Simulation summary

* SiBr2N(CH3)2 adsorbed on Si-terminated Mo3Si(110): rev-vdW-DF2 longest Si-Br bond length in the adsorbate 2.39 angstrom